Computed values

With PBEsol, we obtain for tetragonal WRh4Al3 (I4/mmm, tetragonal) a theoretical band gap Eg of 0.00 eV.
With HSE06+D3, we obtain for monoclinic sulfur dioxide (P21, monoclinic) (at p = 0.5 GPa) a theoretical band gap Eg of 4.24 eV.
With HSEsol, we obtain for trigonal Ta3CrAl2C2 (P3m1, trigonal) a theoretical band gap Eg of 0.00 eV.
Calculations on tetragonal Ca3Ag2Ga (P4/mmm, tetragonal) ((100) in-plane biaxial strain of +2%, no out-of-plane cell relaxation) with HSE06 yield a theoretical band gap Eg of 0.00 eV.
With r²SCAN+rVV10, we obtain for monoclinic C3H3BrN2O3 (P21/m, monoclinic) ((100) plane strained biaxially by +1%) a theoretical band gap Eg of 3.43 eV.
Calculations on EuHCl (P4/nmm) (-1% uniaxial strain along [110]) with HSE06 yield a theoretical band gap Eg of 1.92 eV.
Calculations on orthorhombic Be2Zn2STe3 (Pmm2, orthorhombic) (at p = 1 GPa) with B1WC yield a theoretical band gap Eg of 2.36 eV.
Calculations on trigonal HgZn5S5Se (P3m1, trigonal) (uniaxial strain ∥ [0001]: -2.4%, transverse dimensions constant) with HSE06 yield a theoretical band gap Eg of 2.21 eV.
Calculations on PdAgZnIn (F-43m) with optB86b-vdW yield a theoretical band gap Eg of 0.00 eV.
Calculations on tetragonal Rb3SeO4F (I4/mcm, tetragonal) (at the lattice parameters of K3SeO4F) with CAM-B3LYP yield a theoretical band gap Eg of 9.67 eV.
Calculations on rhombohedral Ti3VC2N2 (R-3m, rhombohedral) with r2SCAN yield a theoretical band gap Eg of 0.00 eV.
Calculations on trigonal AlPSiS (P3m1, trigonal) with rev-vdW-DF2 yield a theoretical band gap Eg of 0.91 eV.
With AM05, we obtain for Mg5Sn3 (P4/mmm) (on the lattice of Cd5Sn3) a theoretical band gap Eg of 0.00 eV.
With GW (G₀W₀@PBE), we obtain for tetragonal GeSi7 (I-42m, tetragonal) a theoretical band gap Eg of 0.99 eV.
With HSE06, we obtain for B19 WIr (under uniaxial strain of +1.2% in the [001] direction) a theoretical band gap Eg of 0.00 eV.
Calculations on monoclinic Hf2TaW6 (C2/m, monoclinic) with HSE12 yield a theoretical band gap Eg of 0.00 eV.
Calculations on rhombohedral WCo2Ni2Al5 (R3m, rhombohedral) with PBEsol yield a theoretical band gap Eg of 0.00 eV.
Calculations on Pb3ZrTi2O9 (P4/mmm) (at 6 GPa) with PBEsol+U yield a theoretical band gap Eg of 1.85 eV.
Calculations on tetragonal Pd3Ag2 (P4/mmm, tetragonal) ((001) plane strained biaxially by +2%) with HSEsol yield a theoretical band gap Eg of 0.00 eV.
Calculations on hexagonal MoMnGe (P-62m, hexagonal) with mBEEF yield a theoretical band gap Eg of 0.00 eV.
With SCAN, we obtain for monoclinic C4O2S4 (P21/c, monoclinic) a theoretical band gap Eg of 2.82 eV.
With PBEsol, we obtain for cubic MoCu3 (Fm-3m, cubic) (at the lattice parameters of TiCu3) a theoretical band gap Eg of 0.00 eV.
Calculations on rhombohedral Ga4Al3As3Sb4 (R3m, rhombohedral) (at the lattice parameters of Ga4Al3P3Sb4) with HSE06 yield a theoretical band gap Eg of 0.39 eV.
Calculations on monoclinic CrPd2Zn6 (C2/m, monoclinic) with PBEsol yield a theoretical band gap Eg of 0.00 eV.